Computed values

DFT (r2SCAN) gives β-ZnP2 in P21/c a Raman shift of the strongest line of 434 1/cm, a strongest Raman peak area as % of total spectral area of 35, a scattering efficiency of the most intense Raman band of 2000 ×10⁻⁹ per cm per sr, a total Raman scattering efficiency S of 5700 ×10⁻⁹ per cm per sr and an average electronic dielectric constant of 9.06.
r2SCAN + spin-orbit coupling predicts that conduction electrons in SrLi4N2 in I41/amd has a Seebeck coefficient (1e+18 cm⁻³ doping, 300 K) of -341 μV K⁻¹, a Seebeck coefficient (1e+19 cm⁻³ doping, 300 K) of -158 μV K⁻¹ and a Seebeck coefficient (1e+20 cm⁻³ doping, 300 K) of -45 μV K⁻¹.
HSE06 + spin-orbit coupling gives SrInAs in Pnma an undoped thermopower at 300 K with ∇T along a of -41 μV K⁻¹, an undoped thermopower at 600 K with ∇T along a of -65 μV K⁻¹, an undoped thermopower at 900 K with ∇T along a of -76 μV K⁻¹, a Seebeck coefficient along b at zero doping and T = 300 K of 29 μV K⁻¹, a Seebeck coefficient along b at zero doping and T = 600 K of 55 μV K⁻¹ and a Seebeck coefficient along b at zero doping and T = 900 K of 68 μV K⁻¹.
DFT (r2SCAN) predicts that Zn2Ge2AsP3 in C2 (at 300 K) has a lattice contribution to the thermal conductivity of 28 W/mK, an isotope-pure lattice thermal conductivity (LTC) of 29 W/mK, a polycrystalline lattice thermal conductivity (100 nm grain size) of 8.5 W/mK, a phonon thermal diffusivity of 16 mm²/s, a CV per unit volume of 1.80 MJ/(m³ K) and a heat-capacity-weighted phonon–phonon linewidth in per cent of frequency of 0.70.
HSE06 + spin-orbit coupling predicts that holes in NASICON-type AgSn2P3O12 (remark: The holes are so heavy that they may hop rather than move in bands, which the calculation assumes) has a Seebeck coefficient (1e+18 cm⁻³ doping, 600 K) of 762 μV K⁻¹, a Seebeck coefficient (1e+19 cm⁻³ doping, 600 K) of 564 μV K⁻¹, a Seebeck coefficient (1e+20 cm⁻³ doping, 600 K) of 366 μV K⁻¹ and a Seebeck coefficient (1e+21 cm⁻³ doping, 600 K) of 169 μV K⁻¹.
HSE06 + spin-orbit coupling predicts that conduction electrons in Pd3P2S8 in P-3m1 has a Seebeck coefficient (1e+18 cm⁻³ doping, 300 K) of -615 μV K⁻¹, a Seebeck coefficient (1e+19 cm⁻³ doping, 300 K) of -418 μV K⁻¹, a Seebeck coefficient (1e+20 cm⁻³ doping, 300 K) of -228 μV K⁻¹ and a Seebeck coefficient (1e+21 cm⁻³ doping, 300 K) of -61 μV K⁻¹.
r2SCAN+rVV10 predicts that MoW3Se4S4 in P-6m2 has a largest phonon frequency in the Brillouin zone of 429 1/cm, a centroid of the phonon DOS of 240 1/cm, a Debye temperature from the first moment of the phonon density of states of 460 K, a largest phonon band gap of 0 1/cm, an E_ZPE of 44.6 meV/atom and a mass-specific isochoric heat capacity at 298 K of 0.242 J g⁻¹ K⁻¹.
r2SCAN + spin-orbit coupling predicts that CaAs in P-62m (remark: The undoped crystal's own electrons and holes change the coefficient by 10 μV/K or more up to 10¹⁹ per cm³ at 300 K, up to 10²⁰ at 600 K and up to 10²⁰ at 900 K, and the second set's often at heavier doping and lower temperature too. Those values, of which some even have their sign reversed, hang on the gap, and on giving electrons and holes the same relaxation time. r2SCAN can close a real gap. HSE06 gives these bands a gap of 0.27 eV) has an intrinsic σ/τ at 300 K of 1.7 ×10¹⁸ per Ω m s, an intrinsic σ/τ at 600 K of 5.2 ×10¹⁸ per Ω m s and an intrinsic σ/τ at 900 K of 10 ×10¹⁸ per Ω m s.
DFT (r2SCAN) predicts that ZnYGe in P63/mmc has a critical temperature for superconductivity with Coulomb parameter μ* = 0.10 of 0.00 K and a critical temperature for superconductivity with Coulomb parameter μ* = 0.16 of 0.00 K.
DFT (r2SCAN) gives NdPO4 in P21/c a mean Nd on-site force constant of 204 N/m, a mean P on-site force constant of 1017 N/m and a mean O on-site force constant of 337 N/m.
HSE06 + spin-orbit coupling predicts that electrons in Cd2Os(CN)6 in P-31m has a highest power factor normalised by the relaxation time at 300 K of 12 ×10¹⁰ W/(m K² s), a highest power factor normalised by the relaxation time at 600 K of 27 ×10¹⁰ W/(m K² s) and a highest power factor normalised by the relaxation time at 900 K of 39 ×10¹⁰ W/(m K² s).
r2SCAN+rVV10 predicts that TaCu3Te3Se in R3m (at 300 K) has an ω at 50% κph accumulation (100 nm grains) of 41 1/cm and an ω at 90% κph accumulation (100 nm grains) of 86 1/cm.
r2SCAN+U gives MnAlO5P in P21/c a largest phonon frequency in the Brillouin zone of 1219 1/cm, a maximum longitudinal phonon frequency at the Gamma point of 1217 1/cm, a centroid of the phonon DOS of 488 1/cm, a Debye temperature from the first moment of the phonon density of states of 937 K, a largest phonon band gap of 110 1/cm and an E_ZPE of 90.8 meV/atom.
DFT (r2SCAN) predicts that RhScMgO4 in Imma has a V/N of 11.4 A^3/atom.
r2SCAN+rVV10 predicts that AgCN4H4 in P-1 (remark: without LO-TO splitting) has a maximum zone-center phonon frequency (no LO-TO splitting) of 3468 1/cm.
DFT (r2SCAN) gives Al12CaSi4O27 in P-3 (at 300 K) a 3rd-order/2nd-order force ratio in percent for thermal displacements with classical statistics of 11, a four-phonon share of heat-carrying phonon scattering in per cent of 4 and a coherences' conductivity κC as a percentage of total lattice thermal conductivity of 11.
r2SCAN + spin-orbit coupling predicts that holes in K2Au2P2Se6 in C2/m (remark: The undoped crystal's own electrons and holes change the coefficient by 10 μV/K or more up to 10¹⁸ per cm³ at 900 K, and the second set's often at heavier doping and lower temperature too. Those values hang on the gap, and on giving electrons and holes the same relaxation time. r2SCAN usually makes a gap too narrow. HSE06 gives these bands a gap of 1.74 eV) has a highest power factor normalised by the relaxation time at 300 K of 11 ×10¹⁰ W/(m K² s), a highest power factor normalised by the relaxation time at 600 K of 21 ×10¹⁰ W/(m K² s) and a highest power factor normalised by the relaxation time at 900 K of 28 ×10¹⁰ W/(m K² s).
DFT (r2SCAN) predicts that AlGaAsP in R3m has a stiffness coefficient c11 of 156 GPa, a stiffness coefficient c12 of 47.2 GPa, a stiffness coefficient c13 of 38.3 GPa, a stiffness coefficient c33 of 168 GPa, a stiffness coefficient c44 of 44.1 GPa and a stiffness coefficient c14 of -13.6 GPa.
DFT (r2SCAN) predicts that In3ScS6 in R3 has a calculated nonpolar reference bandgap of 0.97 eV.
DFT (r2SCAN) predicts that Ni3PdSi4 in P21/m has an rms displacement u_rms of Si along [100] at T = 298 K of 0.073 Å, a b-axis RMS displacement of Si at 298 K of 0.072 Å and a root mean square atomic displacement (Si, ∥ c, 298 K) of 0.074 Å.
DFT (r2SCAN) predicts that La6MnGe2S14 in P3 has a vibrational Helmholtz energy A_vib at 50 K of 35 meV/atom, a vibrational Helmholtz energy A_vib at 100 K of 32 meV/atom, a vibrational Helmholtz energy A_vib at 200 K of 14 meV/atom, a vibrational Helmholtz energy A_vib at 298 K of -14 meV/atom, a vibrational Helmholtz energy A_vib at 600 K of -141 meV/atom and a vibrational Helmholtz energy A_vib at 1000 K of -370 meV/atom.
r2SCAN+rVV10 predicts that Ta2MnS6 in C2/m (at 600 K) has a lattice contribution to the thermal conductivity of 7.3 W/mK, an isotope-pure lattice thermal conductivity (LTC) of 7.3 W/mK, a polycrystalline lattice thermal conductivity (100 nm grain size) of 4.7 W/mK, a phonon thermal diffusivity of 3.6 mm²/s, a CV per unit volume of 2.05 MJ/(m³ K) and a heat-capacity-weighted phonon–phonon linewidth in per cent of frequency of 2.1.
r2SCAN+rVV10 predicts that Sc3Sb2Te in P63/mmc has a calculated E_gap with SO coupling of 0.00 eV.
r2SCAN + spin-orbit coupling predicts that electrons in cotunnite HfO2 in Pnma has a Seebeck coefficient (1e+18 cm⁻³ doping, 900 K) of -629 μV K⁻¹, a Seebeck coefficient (1e+19 cm⁻³ doping, 900 K) of -432 μV K⁻¹, a Seebeck coefficient (1e+20 cm⁻³ doping, 900 K) of -238 μV K⁻¹ and a Seebeck coefficient (1e+21 cm⁻³ doping, 900 K) of -79 μV K⁻¹.